{"compound": "yttrium-doped tetragonal ZrO2 (space group P42/nmc) with Y on 12.5% of its cation sites and compensating vacancies on 3.12% of its O sites", "system": "in-plane lattice fixed to the polar phase's (111) plane at -2% biaxial strain, most stable orientation of this phase, one Zr28Y4O62 special quasirandom structure", "method": "PBEsol", "remark": "the same calculation in r2SCAN+rVV10 missed its lab check", "energy relative to the antipolar Pbca film [meV per formula unit]": -46.2}